Computed values

Task: estimate the r2SCAN+rVV10 result for a surface O atom (bonded to Zr, and to Zr of the adsorbate; accepting an H bond from O; 0.4 Å above the adsorbate-free surface's top heavy atom) beside the adsorbed product of the step O-H* + Zr(NMe2)4 → O-Zr(NMe2)3* + HNMe2 on OH-terminated m-ZrO2(-111) (4.5 bridging OH nm⁻²) (surface coverage 0.75 nm⁻²) (remark: the product may have lower forms).
Answer: O–Zr bond length 2.08 Å, interatomic distance of the O-Zr bond (substrate to adsorbate) 1.91 Å and H-to-acceptor distance in the hydrogen bond received from oxygen 2.07 Å